crystal, symmetry, case, theory, result
Co₅GaY₅ (001), Cmcm, "terminated by half a layer of Ga, with Co beneath", DFT-r2SCAN, outward displacement of the outermost Ga atoms relative to the slab centre -0.20 Å
Ni₂P₄Sr (001), Fddd, "terminated by half a layer of Sr, with 2 P beneath", DFT-r2SCAN, outward displacement of the outermost Sr atoms relative to the slab centre -0.57 Å
SrSn2Se3, Immm, "(001) surface, ending in SnSe over SrSe", r2SCAN+rVV10, outward displacement of the outermost Sn atoms relative to the slab centre -0.17 Å; outward displacement of the outermost Se atoms relative to the slab centre -0.09 Å
Y4Ag2GaAl, R-3m, "(11-20) surface, ending in Y4Ag2GaAl over Y4Ag2GaAl", DFT-r2SCAN, outward displacement of the outermost Ga atoms relative to the slab centre -0.01 Å; outward displacement of the outermost Y atoms relative to the slab centre 0.02 Å; outward displacement of the outermost Ag atoms relative to the slab centre -0.26 Å; outward displacement of the outermost Al atoms relative to the slab centre 0.09 Å
AsCuO₃ (0001), R3̄, "Cu-terminated, with 3 O beneath", DFT-r2SCAN, outward displacement of the outermost Cu atoms relative to the slab centre -0.32 Å
Bi3In3S8, R-3m, "(01-12) surface, ending in half a plane of Bi2S2 over S", r2SCAN+rVV10, outward displacement of the outermost S atoms relative to the slab centre -0.13 Å; outward displacement of the outermost Bi atoms relative to the slab centre -0.49 Å
AsSb₃Sn₂Zn₂ (001), C2, "terminated by half a layer of Sb, with Zn beneath", r2SCAN+rVV10, outward displacement of the outermost Sb atoms relative to the slab centre -0.15 Å
Sc₂Te (100), Pnma, "Te-terminated, with Sc beneath", DFT-r2SCAN, outward displacement of the outermost Te atoms relative to the slab centre 0.05 Å
AlMnS₇Sm₃ (112̄0), P6₃, "terminated by half a layer of S, with S (out of SmS₂), Sm, SmS (out of SmS₂), half a layer of S and Sm beneath", DFT-r2SCAN, outward displacement of the outermost S atoms relative to the slab centre -0.23 Å
Mg2NF, I41/amd, "(101) surface, ending in F over Mg", DFT-r2SCAN, outward displacement of the outermost F atoms relative to the slab centre 0.06 Å
MgNb2S4, Pnnm, "(100) surface, ending in half a plane of MgNb2 over 2 S, 2 S, MgNb2 and 2 S", DFT-r2SCAN, outward displacement of the outermost Nb atoms relative to the slab centre -0.22 Å; outward displacement of the outermost Mg atoms relative to the slab centre -1.92 Å
tetragonal FLaO (001), -, "terminated by half a layer of F, with La beneath", DFT-r2SCAN, outward displacement of the outermost F atoms relative to the slab centre -0.29 Å
L21 Ag₂GdIn (111), -, "terminated by half a layer of In, with Ag beneath", DFT-r2SCAN, outward displacement of the outermost In atoms relative to the slab centre -0.27 Å
Sr3Al2O6, I4/mmm, "(105) surface, ending in O over O", DFT-r2SCAN, outward displacement of the outermost O atoms relative to the slab centre -0.37 Å
wurtzite GaN, P63mc, "(21-30) surface, ending in GaN over GaN", DFT-r2SCAN, outward displacement of the outermost Ga atoms relative to the slab centre -0.23 Å; outward displacement of the outermost N atoms relative to the slab centre 0.01 Å
Ba₂Bi₂Zn (130), Ibam, "Ba-terminated, with Bi and BaBi beneath", r2SCAN+rVV10, outward displacement of the outermost Ba atoms relative to the slab centre -0.17 Å
Ba2Pd5In4, Fmmm, "(010) surface, ending in half a plane of Ba2Pd over 2 In", DFT-r2SCAN, outward displacement of the outermost Ba atoms relative to the slab centre -0.10 Å; outward displacement of the outermost Pd atoms relative to the slab centre -0.15 Å
hexagonal B₂Mg (101̄0), -, "terminated by half a layer of Mg, with B beneath", DFT-r2SCAN, outward displacement of the outermost Mg atoms relative to the slab centre 0.05 Å
C₃Hf₂Zr (0001), P3̄m1, "terminated by half a layer of Zr, with C beneath", DFT-r2SCAN, outward displacement of the outermost Zr atoms relative to the slab centre -0.26 Å
Mg (100), I4/mmm, "terminated by half a layer of Mg, with Mg beneath", DFT-r2SCAN, outward displacement of the outermost Mg atoms relative to the slab centre -0.21 Å
Ba₅F₂N₄Zr (100), Amm2, "terminated by half a layer of BaF₂, with Ba₂N beneath", DFT-r2SCAN, outward displacement of the outermost F atoms relative to the slab centre -0.22 Å; outward displacement of the outermost Ba atoms relative to the slab centre 0.00 Å
BPt₆ (010), C2/c, "terminated by half a layer of Pt, with 2 Pt beneath", DFT-r2SCAN, outward displacement of the outermost Pt atoms relative to the slab centre -0.44 Å
AuPrSn (101̄2), P6₃/mmc, "AuSn-terminated, with 2 Pr beneath", DFT-r2SCAN, outward displacement of the outermost Au atoms relative to the slab centre -0.67 Å; outward displacement of the outermost Sn atoms relative to the slab centre -0.26 Å
HoSe₂ (100), P4/nmm, "HoSe₂-terminated, with HoSe₂ beneath", DFT-r2SCAN, outward displacement of the outermost Ho atoms relative to the slab centre -0.31 Å
Ba3SrNb2O9, P63/m, "(0001) surface, ending in half a plane of Sr over 3 O", DFT-r2SCAN, outward displacement of the outermost Sr atoms relative to the slab centre -0.25 Å
AsBBa₃O₃ (112̄4), P6₃/mmc, "BaO-terminated, with BaBOAs beneath", DFT-r2SCAN, outward displacement of the outermost Ba atoms relative to the slab centre -0.10 Å; outward displacement of the outermost O atoms relative to the slab centre 0.11 Å
CdP₂Si (001), I4̄2d, "terminated by half a layer of P, with CdSi beneath", DFT-r2SCAN, outward displacement of the outermost P atoms relative to the slab centre 0.11 Å
Fe₇O₂₄P₆ (011̄), P1̄, "terminated by O (out of FeO), with half a layer of O, Fe (out of FeO) and PO₂ beneath", r2SCAN+U, outward displacement of the outermost O atoms relative to the slab centre -0.07 Å
Co₂IPr₂ (101̄0), P6₃/mmc, "Co₂I-terminated, with 4 Pr beneath", r2SCAN+rVV10, outward displacement of the outermost Co atoms relative to the slab centre -0.22 Å; outward displacement of the outermost I atoms relative to the slab centre 0.16 Å
Ba₂N (0001), R3̄m, "Ba-terminated, with N beneath", r2SCAN+rVV10, outward displacement of the outermost Ba atoms relative to the slab centre -0.03 Å
CsO₅SeV (001), P2₁, "O-terminated, with Se and Cs beneath", DFT-r2SCAN, outward displacement of the outermost O atoms relative to the slab centre -0.24 Å
Ga₃PdSr (001), Cmcm, "terminated by half a layer of Ga, with SrPdGa beneath", DFT-r2SCAN, outward displacement of the outermost Ga atoms relative to the slab centre -0.17 Å